## RbTlSe₂ (I4/mcm)
r2SCAN+rVV10 results
calculated minimum direct band gap: 1.51 eV

## Lu₂Th₃C (R3̄m)
DFT (r2SCAN) results
G: 39.9 GPa
E-modulus: 99 GPa

## Na₂MgSi₅O₁₂ (C2)
DFT (r2SCAN) results
calculated density: 3.32 g/cc
E_compound − E_competing phases: 31 meV atom⁻¹
cohesive energy per atom: 5.93 eV/atom

## LiSc₂Mg₃Pt₂ (P4̄m2)
DFT (r2SCAN) results
calculated density: 6.58 g/cc
E_compound − E_competing phases: 47 meV atom⁻¹
cohesive energy per atom: 3.94 eV/atom
DOS at the Fermi level: 0.84 per eV per atom